First-principles data

Mg on Al's site next to N on O's site in alpha-Al2O3 (R-3c) (charge +1, spin 1/2, about C1 symmetry, nucleus: Al with 6 O at 1.83 to 1.98 Å, 2.84 Å from the atom with the most spin) was studied in r²SCAN on HSE06 geometries (remark: the isotropic part lacks core polarization), where its a_iso(²⁷Al) equals 19.7 MHz and its ²⁷Al anisotropic hyperfine constant b (A∥ = a + 2b) equals 2.41 MHz. Within HSE06, the beryllium-titanium pair (Be_Al–Ti_Al) in wurtzite AlN (charge +1, spin 1/2, about Cs symmetry, nucleus: Al with 4 N at 1.87 to 1.90 Å, 1.89 Å from the atom with the most spin, mean of 2 alike) (remark: the isotropic part lacks core polarization) is found to have an a_iso(²⁷Al) of -27.3 MHz and a ²⁷Al anisotropic hyperfine constant b (A∥ = a + 2b) of 1.06 MHz.